We ran r2SCAN on PtNiFe6 (space group No. 65) and found that its on-site magnetic moment m_Ni is 0.97 Bohr magnetons and its on-site magnetic moment m_Pt is 0.54 Bohr magnetons. When TiLa2CaO6 (space group No. 14) is calculated with r2SCAN, the modulus of elasticity in shear is 69.9 GPa, the elastic modulus (E) is 181 GPa, the transverse contraction ratio is 0.30, the ρ_calc is 5.65 g/cm3, the bulk modulus B is 150 GPa and the elastic anisotropy (universal index) is 0.26. We ran r2SCAN on Sn3RhSr (space group No. 107) and found that its Fermi-level DOS including spin-orbit effects is 0.36 per eV per atom. When In5PtPdCa (space group No. 44) is calculated with r2SCAN, the electron occupation of the 4d subshell per palladium atom is 9.4, the EF-referenced center of mass of the occupied Pd 4d partial DOS is -3.38 eV, the electron occupation of the 5d subshell per platinum atom is 9.1, the EF-referenced center of mass of the occupied Pt 5d partial DOS is -3.44 eV, the electron occupation of the 5s subshell per indium atom is 1.1 and the EF-referenced center of mass of the occupied In 5s partial DOS is -5.79 eV.